Formula  Space group  Functional  Remark  Formation energy from the elements [eV per atom]
PbSi4C5  R3m, No. 160  PBEsol+D3  -  0.26
antiperovskite Ti3AlC  -  r2SCAN  doubtful: it includes the strain energy of another functional's geometry  -0.69
EuPtAlGa2  Imm2  MACE-MPA-0 (machine-learned potential)  -  -0.77
Ru2PtNi  Cmmm, No. 65  PBEsol  doubtful: it includes the strain energy of another functional's geometry  0.17
TaNb2Mo3Co7  R3m, No. 160  PBE  doubtful: it includes the strain energy of another functional's geometry  -0.11
NiSb2O4  P42/mbc  PBE+U  -  -1.63
CoNi2Si6  I4/mmm, No. 139  PBE  -  -0.42
SnCdGe2Sb4  Cm, No. 8  WC  doubtful: it includes the strain energy of another functional's geometry  0.27
Na6GeSe  P-6m2, No. 187  PBE  doubtful: it includes the strain energy of another functional's geometry  -0.37
ZrNb2TaSi8  C222, No. 21  PET-OMat-S (machine-learned potential)  -  -0.52
Ce3Sn  Pm-3m, No. 221  LDA  -  -0.35
NbCrP  Pnma  SevenNet-l3i5 (machine-learned potential)  -  -0.76
double perovskite Cs2AgInBr6  Fm-3m  PBE  -  -1.25
MnFe4Co2Ni3  P4mm, No. 99  PET-OMat-S (machine-learned potential)  -  -0.01
In2PN  P-4m2  WC  -  -0.02
Al3InN4  Pm-3m, No. 221  PBE  doubtful: it includes the strain energy of another functional's geometry  -0.78